Compound  Space group  System  Method  Remark  Result
RaMoO4  P21/c  -  r²SCAN+U  -  total magnetic moment per atom 0.00 μ_B/atom
ZnInON  Pca21  -  AMSET without the carriers' screening of phonons (r²SCAN's bands fitted to HSE06's, with spin-orbit coupling)  -  POP share of the total hole scattering rate at 600 K (pure crystal) 86 %; AMSET p-type PF_best/PF_worst at 600 K and the optimal doping for the best axis 6.3; peak thermoelectric power factor (PF) for holes along the most favorable axis calculated with AMSET at 600 K 12.8 μW/(cm K²); AMSET-predicted p-type electrical conductivity at a carrier density of 10¹⁹ cm⁻³ and T = 600 K 4 S/cm; AMSET carrier mobility at a p-type doping level of 10¹⁹ cm⁻³ and T = 600 K 3 cm² V⁻¹ s⁻¹
Pb3Sn2  Cmcm, no. 63  -  anisotropic Eliashberg theory in PBEsol  -  superconducting critical temperature Tc (anisotropic Migdal–Eliashberg) 5.4 K
ScHfN2  R-3m, no. 166  spin-orbit: if heavy  the Boltzmann equation for a metal (on r²SCAN's electron-phonon coupling, with PBEsol's spin-orbit correction)  -  electron-phonon resistivity ρe-ph at T = 300 K 11.17 μΩ cm; minimum over directions of the phonon-limited resistivity ρ at 300 K (r2SCAN, with SOC correction if any) 11.06 μΩ cm; resistivity along the most resistive direction divided by that along the least resistive (r²SCAN, any spin-orbit correction included) 1.01; electron λ_mfp (300 K, r2SCAN, any SOC correction applied) 9.7 nm; Drude relaxation time at 300 K (r2SCAN, with any spin-orbit correction) 9.6 fs; 300 K resistivity of 8-nm-wide square nanowires from r2SCAN, corrected for spin-orbit interaction where applicable 25.1 μΩ cm
DyLuZn2Ga2  P3m1, no. 156  -  r2SCAN  4f moments left out  total magnetic moment per atom 0.00 μ_B/atom
InGaSe3  Cc, no. 9  -  HSE06  -  calculated direct gap Eg^dir 1.79 eV
CsTiWO4(AsO4)  P3  -  r2SCAN  -  formation enthalpy -2.30 eV per atom
Cs2HgPdF6  Fm-3m, no. 225  (110)-oriented surface  r2SCAN  perhaps lowered by a distortion  γ_surf 0.49 J m-2
MnSi4Te2  P-3m1, no. 164  -  r²SCAN+rVV10  -  cell volume per atom 23.5 Å^3/atom
MgSn3Sb3As  Pm-3m, no. 221  -  r2SCAN  -  calculated band gap Eg 0.00 eV
VO  Pmmn, no. 59  start: r²SCAN  spin-polarised G₀W₀@r²SCAN  -  energy of the lowest unoccupied d state above the CBM (G0W0 from r2SCAN) 0.12 eV
RbErMgBr6  P312, no. 149  -  DD-r²SCANH  4f levels left out  calculated band gap Eg 7.45 eV